{"compound": "Tb2Fe17C3", "space_group": "R-3m", "method": "DFT-r2SCAN", "density of states at the Fermi energy [per eV per atom]": 0.51}
{"compound": "cubic TiCuAuGa", "space_group": "#216", "method": "DFT-r2SCAN", "density of states at the Fermi energy [per eV per atom]": 0.46}
{"compound": "tetragonal Ca4La2As3O2", "space_group": "#139", "method": "DFT-r2SCAN", "density of states at the Fermi energy [per eV per atom]": 0.29}
{"compound": "VAl12", "space_group": "Im-3", "method": "DFT-r2SCAN", "density of states at the Fermi energy [per eV per atom]": 0.43}